formula	symmetry	case	functional	remark	result
the reaction CHCHC* → CHCC* + H* on Al-terminated Al3Ta(110)	-	-	harmonic transition-state theory on RPBE//rev-vdW-DF2	-	log10 of the forward rate constant in s⁻¹ at 200 °C -4.3; log10 of the forward rate constant in s⁻¹ at 300 °C -1.2; log10 of the forward rate constant in s⁻¹ at 400 °C 0.9; log10 of the backward rate constant in site⁻¹ s⁻¹ at 300 °C and unit coverages 0.7
a-InGaZnO (In:Ga:Zn = 1:3:2)	-	H atom (neighbours Ga at 1.64 Å (which has 3 O), In at 1.99 Å (3 O); nearest O at 2.66 and 2.72 Å) at an O vacancy holding two H (charge 0; as two H on metals; the missing O was bonded to 2 In, 1 Ga and 1 Zn; nearest metals In at 1.6 Å, Ga at 1.8 Å, Zn at 2.7 Å, In at 3.3 Å and Ga at 3.8 Å)	HSE06 on r2SCAN geometries	such values missed their lab check, which had only other elements; a learned potential made the glass; the structure isn't a minimum in HSE06; includes a lasting rearrangement of the glass	C_Q(²H) 0.073 MHz; asymmetry parameter η of the electric field gradient tensor 0.18
the aqueous conversion of [Zr(C2H4NO2)2(OH)2(H2O)2] (dodecahedral, singlet, ligand bound by 2 amine N and 2 carboxyl O) to [Zr(C2H4NO2)(C2H5NO2)(OH)3] (octahedral, singlet, ligand bound by 1 amine N and 2 carboxyl O, protonated at amine N)	-	balanced by liquid water; ligand, in any protonation state: glycinate	ωB97M-V/SMD//B3LYP-D4 with 12 explicit outer waters and a learned potential's vibrations	not checked against measurements; unsure by about 10 kJ/mol	ΔG° at 25 °C 13.0 kJ mol⁻¹
Si–N bond cleavage in the silicon nitride cluster model Si(NHSiH3)2F-NHSiH3 by HF with H3PO4 in aqueous solution	-	3 extra explicit H2O, [preassociated etchant] = 1 M, associative mechanism	PBE0-D3(BJ)/SMD//B3LYP-D4	this method missed its lab check; ωB97M-V's Si-N barriers are far below those from measured etch rates	overall free-energy barrier ΔG‡ (25 °C, largest climb from the reactants or any earlier minimum, even an off-pathway one) 70.6 kJ mol⁻¹; lg(k/s⁻¹) per bond from Eyring theory at 25 °C and c(preassociated etchant) = 1 mol/L 0.4
monoclinic (P21/c) HfO2	-	clamped to the polar phase's (111) plane at -3% biaxial strain, in its own lowest orientation	HSE06 on r2SCAN+rVV10 geometries	not checked against measurements; the monoclinic phase is strongly distorted	ΔE_HOMO relative to the polar Pca2_1 film, aligned at the anions -0.11 eV; E_CBM − E_CBM(polar Pca21 film), aligned at the anions 0.00 eV
AlN (aluminum nitride)	-	W interstitial	DD-RSH-CAM	the guest may have taken a host atom's site	nearest-neighbor W-N distance (charge state +5) 1.81 Å; nearest-neighbor W-N distance (charge state +4) 1.92 Å
vacuum-separated Hf0.5Zr0.5O2 (101) slab containing 5 cation planes and constructed from the nonpolar orthorhombic structure (space group Pbcn)	-	pristine surface, alternating planes of hafnium and zirconium, indexed using lattice parameters 4.9, 5.7 and 5.2 Å	r2SCAN+rVV10	not checked against measurements; it may have no barrier to the lower form; only metastable	⟨d_bond⟩ in cation layer 1 from the higher-E_vac face 2.089 Å; ⟨d_bond⟩ in cation layer 2 from the higher-E_vac face 2.111 Å; ⟨d_bond⟩ in cation layer 3 from the higher-E_vac face 2.076 Å; ⟨d_bond⟩ in cation layer 4 from the higher-E_vac face 2.102 Å; ⟨d_bond⟩ in cation layer 5 from the higher-E_vac face 2.047 Å
solid Al(C2H6Se)Cl3 (C2H6Se has SMILES C[Se]C)	-	molecular crystal, space group Pbcm, 4 formula units per primitive cell	rev-vdW-DF2	this method missed its lab check on differences between like compounds; probably too high, as the crystal has no thermal expansion or disorder	Δ_subS at 298 K and 1 bar 206 J/(mol K)
the reaction CN* → C* + N* on Al-terminated γ-TiAl(110)	-	-	optB88-vdW//rev-vdW-DF2	not checked against measurements	ΔrE for separately adsorbed species -1.41 eV
O2(ads) → 2 O(ads) on Rh(111) with 9.9 preadsorbed O atoms per nm²	-	cell cross-section 1.01 nm^2	harmonic transition-state theory on optB88-vdW//rev-vdW-DF2	the same calculation in rev-vdW-DF2 missed its lab check on clean surfaces' barriers; the layer rearranges into a higher form than its reference, and a lower one may exist; the search may have missed a lower arrangement of the layer; any barrier to entering the layer is left out	log10(reaction probability per collision from the gas) at 300 °C, site blocking by the layer ignored -5.6
amorphous SiO2 with 4.1 OH per nm²	-	reaction FC6H4NH2 → C6H5FN* + H* (by N-H scission, opening one of the surface's Si-O bonds), 1.45 nm² cell	HSE06-D3(BJ)//r2SCAN+rVV10	r2SCAN+rVV10 missed its lab check on barriers; one patch of a glass that a learned potential made; the slab has a lower form	ΔE‡ (from the adsorbed state) 1.93 eV; ΔE‡ relative to the separated reactants 0.72 eV
scission of the Ga-N bond in [Ga(OH)3-NH2]⁻ (a model cluster for GaN in alkaline media) by HF2⁻ in aqueous solution	-	3 additional explicit waters, etchant concentration 1 mol/L, via initial coordination of the entering group to the metal	LC-ωPBE-D3(BJ)/SMD//B3LYP-D4	this method missed its lab check; continuum solvation is poor at so high a charge; the metal has fewer neighbors than in many solids, so may react far more easily than its film; the metal may hold too few waters; ωB97M-V's barriers on metals are below measured ones	ΔG‡ at 25 °C (maximum rise in G from the reactants or any prior minimum) 17.4 kJ mol⁻¹; common logarithm of the transition-state theory (TST) rate per bond per second in 1 molar etchant at 25 °C 9.7
the gas-phase dissociative electron attachment e⁻ + EtPO3H2 → CH3CH2P(O)OH⁻ + OH	-	parent molecule: ethylphosphonic acid	PBE0-D3(BJ)//ωB97X-D3(BJ)	not checked against measurements	Eth (thermochemical, 0 K) 3.26 eV
amorphous InGaZnO4	-	O atom (bonded to 2 In and 2 Zn; 3.66 Å from the defect) at interstitial H (charge +1; as a hydroxyl; nearest metals Zn at 2.4 Å, Zn at 2.5 Å, Zn at 2.6 Å, In at 2.7 Å and Zn at 2.9 Å)	r2SCAN	not checked against measurements; a learned potential made the glass; includes a lasting rearrangement of the glass; without the cell's charged background, about 0.2 eV higher per unit of positive charge; with the core hole its sign may differ	O 1s BE shift (initial state only) vs. mean O BE of the defect-free film 0.15 eV; change in the atom's initial-state O 1s binding energy on introducing the defect -0.07 eV
clean Al(111)	-	etch step ClF3(g) → Cl (on 1 Al) + 2 F (each on 1 Al) + F (on 2 Al) (ClF3 breaking its Cl-F bond), 1.10 nm^2 surface supercell	r2SCAN+rVV10	not checked against measurements; no saddle was found	Ea from the initial state of the path 0.00 eV
the aqueous cleavage of the Ge-H bond of GeH(GeH3)(OH)-H (a cluster model of germanium) by OH⁻	-	3 further explicit waters, etchant at 1 mol/L, associative path	B3LYP-D4/C-PCM	this method missed its lab check; ωB97M-V's barriers for Ge and SiGe are far above those from measured etch rates	Gibbs free energy at 25 °C of the upper point relative to the lower point (points taken from the ωB97M-V barrier) 127.8 kJ mol⁻¹
Lu,Ta-codoped polar orthorhombic ZrO2 (Pca2₁) with 12.5% Lu and 12.5% Ta on the cation sites	-	σ = 0, one Zr24Lu4Ta4O64 SQS supercell, coherent polarization reversal with polar/spacer layer exchange	r2SCAN+rVV10	not checked against measurements; another path to the same state is lower	polarization switching barrier 83.4 meV per formula unit
a stack of amorphous Al2O3 between TiN(001) electrodes	-	interface 1	LAK	one small model of the interface; the same calculation in HSE06 failed its lab check	E_CBM(oxide) − EF 0.28 eV
free-standing ZrO2 slab (parent phase: polar orthorhombic Pca21, orientation: (011), cation layers: 8)	-	bulk P along [001], 2 surface oxygen per face per 38 Å² cell replaced, each by 2 fluorine atoms	one-shot HSE06 on r2SCAN+rVV10 orbitals and geometries	not checked against measurements; it may have no barrier to the lower form; only metastable; the k-mesh can miss a band edge	ionization potential (IP) on the positive-polarization side 9.09 eV; ionisation potential at the negatively polarised face 10.55 eV; E_vac − E_CBM at the positive polar face 4.39 eV; EA of the negatively polarized surface 5.85 eV; theoretical Eg (counting any surface states) 4.70 eV
Si-terminated PtSi(011) surface with one Si atom at 5.1 Å depth replaced by Sb	-	indexed with b < a < c	r2SCAN+rVV10 on rescaled rev-vdW-DF2 geometries	the same calculation in rev-vdW-DF2 missed its lab check on pure metals	ΔE_sub (Sb from SbH3(g) − 3/2 H2(g), Si to Si(s)) 0.26 eV
Si(100)-(2×1):H with one H on each dimer atom	-	etch step H2O2(g) → H2O (near the surface, with no covalent bond to it) + O (on the site's own Si and its neighbour Si), with the surface's Si-Si (the named bond) parted (the first reaction of H2O2 near the Si-Si dimer bond of (*O)(*Si)(*SiH)SiH; O inserted in one of its back bonds), 1.18 nm^2 surface supercell	RPBE//r2SCAN+rVV10	r2SCAN+rVV10 missed its lab check on barriers; another bond may react more easily	ΔE‡ relative to the adsorbed state 0.48 eV; saddle-point energy relative to the separated reactants 0.56 eV; activation energy of the reverse reaction 5.43 eV; highest overall barrier between any state and a later state on the energy profile 0.56 eV
WSi2	I4/mmm	C11b structure, in compression along [001], other stresses relaxed	r2SCAN	-	tensile modulus at low strain 552 GPa
the gas-phase ion-pair formation e⁻ + CuCl(SMe2) → Cu(SMe2)⁺ + Cl⁻ + e⁻	-	-	ωB97M-V//ωB97X-D3(BJ)	not checked against measurements	Eth (thermochemical, 0 K) 6.95 eV
the reaction cyclo[CH(SiH2)CHCHCHCH]* → (Cp)* + SiH2* on Sc/Si-terminated ScSi(010) (axes c < a < b)	-	-	optB88-vdW//rev-vdW-DF2	not checked against measurements; the program warned about an electronic state	ΔrE for separately adsorbed species -0.79 eV